Calculated properties

Calculations on Sr₃FeNb₂O₉ (P3̄m1, No. 164) with DFT (PBEsol) yield a DOS near E_F (about ±0.4 eV) of 0.163 states/eV per atom, a degree of spin polarisation around E_F of -96.15 % and a maximum local spin moment of 3.574 μ_B.
Calculations on Fe₄PdPtB₄ (P4/m, No. 83) (spin-unpolarized) with r²SCAN-L yield a DOS near E_F (about ±0.4 eV) of 1.200 states/eV per atom.
With HSEsol, we obtain for MgY₂Ni₉ (R3m, No. 160) ((101̄0) in-plane biaxial strain of +1.5%) a DOS near E_F (about ±0.4 eV) of 0.271 states/eV per atom, a degree of spin polarisation around E_F of 6.25 % and a maximum local spin moment of 0.691 μ_B.
Calculations on Hf₈Ru₃Au (P4/mmm, No. 123) with DFT (LDA) yield a DOS near E_F (about ±0.4 eV) of 0.880 states/eV per atom.
Calculations on Hf₂Zr₂Se₇Te (Cm, No. 8) with r²SCAN+SOC yield a DOS near E_F (about ±0.4 eV) of 0.134 states/eV per atom.
Calculations on FeCdSi₅ (Ama2, No. 40) with DFT (PBEsol) yield a DOS near E_F (about ±0.4 eV) of 0.485 states/eV per atom.
With DFT (PBEsol), we obtain for Fe₁₀InSn (C2/m, No. 12) a DOS near E_F (about ±0.4 eV) of 0.897 states/eV per atom, a degree of spin polarisation around E_F of -10.05 % and a maximum local spin moment of 2.433 μ_B.
With mBEEF, we obtain for RhCo₃Ni₂Pt₆ (I4/mmm, No. 139) a DOS near E_F (about ±0.4 eV) of 0.853 states/eV per atom, a degree of spin polarisation around E_F of -33.34 % and a maximum local spin moment of 2.193 μ_B.
Calculations on RuCo₂CuRh₂Al₆ (Pmm2, No. 25) with vdW-DF-C09 yield a DOS near E_F (about ±0.4 eV) of 0.394 states/eV per atom.
Calculations on TaVSn2Se8 (P-1) with r²SCAN+rVV10 yield a DOS near E_F (about ±0.4 eV) of 0.367 states/eV per atom, a degree of spin polarisation around E_F of 34.09 % and a maximum local spin moment of 1.758 μ_B.
With hybrid DFT (HSE06), we obtain for Pt₂PdNi₄ (R3m, No. 160) (spin-unpolarized) a DOS near E_F (about ±0.4 eV) of 0.926 states/eV per atom.
With MS-B86bl, we obtain for Zr₄S₂Se₅Te (P3m1, No. 156) (biaxially strained by +1.5% in the (0001) plane, cell otherwise fixed) (remark: doubtful) a DOS near E_F (about ±0.4 eV) of 0.231 states/eV per atom.
Calculations on NiAgSn₆ (P3, No. 143) with hybrid DFT (HSE06) yield a DOS near E_F (about ±0.4 eV) of 0.378 states/eV per atom.
With DFT (LDA), we obtain for Hf₂MnNi₃ (R3̄m, No. 166) (up-up-down-down magnetic structure) a DOS near E_F (about ±0.4 eV) of 1.103 states/eV per atom and a maximum local spin moment of 1.467 μ_B.
With DFT (r2SCAN), we obtain for In₅AlAs₃Sb₃ (Amm2, No. 38) (remark: doubtful: this method may have relaxed the cell to another structure than the given one) a DOS near E_F (about ±0.4 eV) of 0.341 states/eV per atom.
With DFT (PBEsol), we obtain for Ga₇P₂N₂Sb₃ (R3m, No. 160) a DOS near E_F (about ±0.4 eV) of 0.151 states/eV per atom.